r²SCAN run on GaAlPAs in Pmm2, neutral V_{P} center (site 2 of 3), 24-atom simulation cell (remark: doubtful: the cells may differ in a second way, such as a distortion that only some of them made, so their differences needn't come from the stated change) finished: mean outward shift of the defect site's first shell of neighbours = -0.111 Å, largest shift of a host atom = 0.785 Å
PBEsol run on In2PAs in P1, neutral V_{In} center (site 3 of 6), 24-atom simulation cell finished: mean outward shift of the defect site's first shell of neighbours = -0.296 Å, largest shift of a host atom = 0.402 Å
PBE run on Mo6PtAl in Pm-3, neutral Pt-on-Al antisite, 32-atom cell finished: mean outward shift of the defect site's first shell of neighbours = 0.024 Å, largest shift of a host atom = 0.024 Å
r²SCAN run on GaAlAs2 in P3m1, neutral V_{Ga} center (site 1 of 3), 36-atom simulation cell finished: mean outward shift of the defect site's first shell of neighbours = -0.199 Å, largest shift of a host atom = 0.216 Å
PBEsol run on CdZnSSe in R3m, neutral V_{S} center, 28-atom simulation cell finished: mean outward shift of the defect site's first shell of neighbours = -0.304 Å, largest shift of a host atom = 0.587 Å
r²SCAN run on Ga3AsSb2 in I-4m2, neutral V_{Ga} center (next to 4 Sb), 30-atom simulation cell finished: mean outward shift of the defect site's first shell of neighbours = -0.349 Å, largest shift of a host atom = 0.362 Å
r²SCAN run on NbWAlC in P-6m2, neutral V_{Al} center (next to 6 Al and 6 Nb), 32-atom simulation cell finished: mean outward shift of the defect site's first shell of neighbours = -0.011 Å, largest shift of a host atom = 0.082 Å
PBEsol run on FeMn in Pm-3m, neutral Fe_{Mn} center, 32-atom simulation cell finished: mean outward shift of the defect site's first shell of neighbours = -0.001 Å, largest shift of a host atom = 0.011 Å
PBEsol run on Ti3CN2 in Immm, neutral V_{Ti} center (site 1 of 2), 30-atom simulation cell finished: mean outward shift of the defect site's first shell of neighbours = 0.071 Å, largest shift of a host atom = 0.096 Å
r²SCAN run on Mg2ZnO3 in P-3m1, neutral Mg_{Zn} center, 48-atom simulation cell finished: mean outward shift of the defect site's first shell of neighbours = -0.022 Å, largest shift of a host atom = 0.022 Å
PBE run on GeSi3O8 in Immm, neutral O vacancy (site 2 of 3), 36-atom cell finished: mean outward shift of the defect site's first shell of neighbours = -0.014 Å, largest shift of a host atom = 0.110 Å
PBEsol run on Hf2Mn in Fd-3m, neutral V_{Hf} center (6-fold site), 24-atom simulation cell finished: mean outward shift of the defect site's first shell of neighbours = -0.135 Å, largest shift of a host atom = 0.135 Å
PBE run on rutile-type nickel fluoride, neutral V_{F} center, 24-atom simulation cell finished: mean outward shift of the defect site's first shell of neighbours = 0.015 Å, largest shift of a host atom = 0.095 Å
PBEsol run on LaYNb2O8 in C2, neutral La_{Nb} center (site 2 of 2), 24-atom simulation cell finished: mean outward shift of the defect site's first shell of neighbours = 0.392 Å, largest shift of a host atom = 0.571 Å
PBE run on LiFeTiO4 in C2, neutral Ti_{Fe} center, 28-atom simulation cell finished: mean outward shift of the defect site's first shell of neighbours = -0.048 Å, largest shift of a host atom = 0.097 Å
PBEsol run on AlIn3N4 in P-43m, neutral Al_{In} center, 32-atom simulation cell finished: mean outward shift of the defect site's first shell of neighbours = -0.207 Å, largest shift of a host atom = 0.207 Å
r²SCAN run on Re2AlB2 in Cmmm, neutral V_{Al} center, 25-atom simulation cell finished: mean outward shift of the defect site's first shell of neighbours = -0.011 Å, largest shift of a host atom = 0.100 Å
r²SCAN run on Mg2GeSiN4 in I-4, neutral V_{Si} center, 40-atom simulation cell finished: mean outward shift of the defect site's first shell of neighbours = 0.352 Å, largest shift of a host atom = 0.359 Å
LDA run on InGaAlAs3 in Cm, neutral In-on-Al antisite (site 2 of 2), 36-atom cell finished: mean outward shift of the defect site's first shell of neighbours = 0.129 Å, largest shift of a host atom = 0.140 Å
PBEsol run on alpha-MoSi2 in I4/mmm, neutral Mo vacancy, 27-atom cell finished: mean outward shift of the defect site's first shell of neighbours = -0.026 Å, largest shift of a host atom = 0.042 Å
PBEsol run on GaAl2PAs2 in P3m1, neutral V_{As} center (next to 1 Al and 3 Ga), 24-atom simulation cell finished: mean outward shift of the defect site's first shell of neighbours = -0.177 Å, largest shift of a host atom = 0.447 Å
PBEsol run on GeSi2N4 in Pm, neutral Si vacancy (site 4 of 4), 28-atom cell finished: mean outward shift of the defect site's first shell of neighbours = 0.069 Å, largest shift of a host atom = 0.202 Å
PBEsol run on HfZr3O8 in I-42m, neutral Hf_{Zr} center (site 1 of 2), 24-atom simulation cell finished: mean outward shift of the defect site's first shell of neighbours = -0.015 Å, largest shift of a host atom = 0.016 Å
PBEsol run on Pb4SnSe5 in C2/m, neutral V_{Pb} center (site 2 of 2), 30-atom simulation cell finished: mean outward shift of the defect site's first shell of neighbours = 0.068 Å, largest shift of a host atom = 0.123 Å
r²SCAN run on W2Si3Ge in Amm2, neutral V_{Ge} center, 36-atom simulation cell finished: mean outward shift of the defect site's first shell of neighbours = -0.053 Å, largest shift of a host atom = 0.196 Å
PBE+D3(BJ) run on W2S3Se in P3m1, neutral Se_{W} center (next to 3 S and 3 Se), 24-atom simulation cell finished: mean outward shift of the defect site's first shell of neighbours = 0.071 Å, largest shift of a host atom = 0.159 Å
r²SCAN run on Nb6AlIn in Pm-3, neutral V_{Al} center, 32-atom simulation cell finished: mean outward shift of the defect site's first shell of neighbours = 0.059 Å, largest shift of a host atom = 0.074 Å
PBE run on TaNbO5 in Pmm2, neutral Nb-on-Ta antisite, 28-atom cell finished: mean outward shift of the defect site's first shell of neighbours = -0.001 Å, largest shift of a host atom = 0.035 Å
PBE run on TaNbP2 in Imm2, neutral Ta vacancy, 36-atom cell finished: mean outward shift of the defect site's first shell of neighbours = -0.035 Å, largest shift of a host atom = 0.073 Å
PBEsol run on GeSiO4 in C2221, neutral Si-on-Ge antisite, 24-atom cell finished: mean outward shift of the defect site's first shell of neighbours = -0.126 Å, largest shift of a host atom = 0.146 Å
PBEsol run on chalcopyrite copper gallium diselenide in I-42d, neutral V_{Ga} center, 32-atom simulation cell finished: mean outward shift of the defect site's first shell of neighbours = -0.169 Å, largest shift of a host atom = 0.173 Å
PBE run on SrCaSTe in R3m, neutral Sr_{Ca} center, 28-atom simulation cell finished: mean outward shift of the defect site's first shell of neighbours = 0.070 Å, largest shift of a host atom = 0.075 Å